First-principles data

* Cs2Al2Si3O10 (Fdd2), electrons: r2SCAN + spin-orbit coupling largest ratio of power factor to scattering time at 300 K 2.8 ×10¹⁰ W/(m K² s), largest ratio of power factor to scattering time at 600 K 7.8 ×10¹⁰ W/(m K² s), largest ratio of power factor to scattering time at 900 K 14 ×10¹⁰ W/(m K² s)
* ordered Mg0.5Cd0.25Zn0.25Se (I-42m), holes: r2SCAN + spin-orbit coupling largest ratio of power factor to scattering time at 300 K 8.7 ×10¹⁰ W/(m K² s), largest ratio of power factor to scattering time at 600 K 29 ×10¹⁰ W/(m K² s), largest ratio of power factor to scattering time at 900 K 50 ×10¹⁰ W/(m K² s)
* Na2ZnSiO4 (Pc), electrons: HSE06 + spin-orbit coupling largest ratio of power factor to scattering time at 300 K 2.8 ×10¹⁰ W/(m K² s), largest ratio of power factor to scattering time at 600 K 7.7 ×10¹⁰ W/(m K² s), largest ratio of power factor to scattering time at 900 K 14 ×10¹⁰ W/(m K² s)
* YNbRh2Sb2 (Pmn2_1), holes: HSE06 + spin-orbit coupling largest ratio of power factor to scattering time at 300 K 6.0 ×10¹⁰ W/(m K² s), largest ratio of power factor to scattering time at 600 K 20 ×10¹⁰ W/(m K² s), largest ratio of power factor to scattering time at 900 K 35 ×10¹⁰ W/(m K² s)
* GeP2S6 (R3), holes: HSE06 + spin-orbit coupling largest ratio of power factor to scattering time at 300 K 36 ×10¹⁰ W/(m K² s), largest ratio of power factor to scattering time at 600 K 54 ×10¹⁰ W/(m K² s), largest ratio of power factor to scattering time at 900 K 59 ×10¹⁰ W/(m K² s)
* CuRhS2 (R-3m), electrons in the conduction band: HSE06 + spin-orbit coupling largest ratio of power factor to scattering time at 300 K 16 ×10¹⁰ W/(m K² s), largest ratio of power factor to scattering time at 600 K 51 ×10¹⁰ W/(m K² s), largest ratio of power factor to scattering time at 900 K 100 ×10¹⁰ W/(m K² s)
* ZnNi(CN)4 (P4_2/mcm), electrons in the conduction band: HSE06 + spin-orbit coupling largest ratio of power factor to scattering time at 300 K 9.5 ×10¹⁰ W/(m K² s), largest ratio of power factor to scattering time at 600 K 14 ×10¹⁰ W/(m K² s), largest ratio of power factor to scattering time at 900 K 17 ×10¹⁰ W/(m K² s)
* ordered In0.75Ga0.25P (P-43m), electrons in the conduction band: HSE06 + spin-orbit coupling largest ratio of power factor to scattering time at 300 K 1.7 ×10¹⁰ W/(m K² s), largest ratio of power factor to scattering time at 600 K 7.4 ×10¹⁰ W/(m K² s), largest ratio of power factor to scattering time at 900 K 20 ×10¹⁰ W/(m K² s)
* CaO2 (C2/c), holes: HSE06 + spin-orbit coupling largest ratio of power factor to scattering time at 300 K 5.9 ×10¹⁰ W/(m K² s), largest ratio of power factor to scattering time at 600 K 17 ×10¹⁰ W/(m K² s), largest ratio of power factor to scattering time at 900 K 32 ×10¹⁰ W/(m K² s)
* In2TeSe2 (I41md), holes: HSE06 + spin-orbit coupling maximum PF/τ at 300 K with a Seebeck coefficient of at least 100 μV/K in magnitude 2.6 ×10¹⁰ W/(m K² s)
* Ba2GeTe2S2 (P2_1/m), holes: r2SCAN + spin-orbit coupling (remark: The undoped crystal's own electrons and holes change the coefficient by 10 μV/K or more up to 10¹⁸ per cm³ at 900 K, and the second set's often at heavier doping and lower temperature too. Those values hang on the gap, and on giving electrons and holes the same relaxation time. r2SCAN usually makes a gap too narrow. HSE06 gives these bands a gap of 1.49 eV) largest ratio of power factor to scattering time at 300 K 3.4 ×10¹⁰ W/(m K² s), largest ratio of power factor to scattering time at 600 K 8.9 ×10¹⁰ W/(m K² s), largest ratio of power factor to scattering time at 900 K 14 ×10¹⁰ W/(m K² s)
* CaTiTeO6 (P-31c), electrons: HSE06 + spin-orbit coupling largest ratio of power factor to scattering time at 300 K 8.5 ×10¹⁰ W/(m K² s), largest ratio of power factor to scattering time at 600 K 18 ×10¹⁰ W/(m K² s), largest ratio of power factor to scattering time at 900 K 22 ×10¹⁰ W/(m K² s)
* GaF2 (C2/c), holes: HSE06 + spin-orbit coupling largest ratio of power factor to scattering time at 300 K 8.7 ×10¹⁰ W/(m K² s), largest ratio of power factor to scattering time at 600 K 18 ×10¹⁰ W/(m K² s), largest ratio of power factor to scattering time at 900 K 25 ×10¹⁰ W/(m K² s)
* WO2(TeO3) (Cc), holes: HSE06 + spin-orbit coupling largest ratio of power factor to scattering time at 300 K 12 ×10¹⁰ W/(m K² s), largest ratio of power factor to scattering time at 600 K 29 ×10¹⁰ W/(m K² s), largest ratio of power factor to scattering time at 900 K 39 ×10¹⁰ W/(m K² s)
* Mg3Zr2TiN6 (C2/m), holes: r2SCAN + spin-orbit coupling (remark: The undoped crystal's own electrons and holes change the coefficient by 10 μV/K or more up to 10¹⁸ per cm³ at 900 K, and the second set's often at heavier doping and lower temperature too. Those values hang on the gap, and on giving electrons and holes the same relaxation time. r2SCAN usually makes a gap too narrow. HSE06 gives these bands a gap of 1.72 eV) largest ratio of power factor to scattering time at 300 K 17 ×10¹⁰ W/(m K² s), largest ratio of power factor to scattering time at 600 K 47 ×10¹⁰ W/(m K² s), largest ratio of power factor to scattering time at 900 K 75 ×10¹⁰ W/(m K² s)
* Ba3P14 (P21/c), electrons: HSE06 + spin-orbit coupling largest ratio of power factor to scattering time at 300 K 13 ×10¹⁰ W/(m K² s), largest ratio of power factor to scattering time at 600 K 23 ×10¹⁰ W/(m K² s), largest ratio of power factor to scattering time at 900 K 27 ×10¹⁰ W/(m K² s)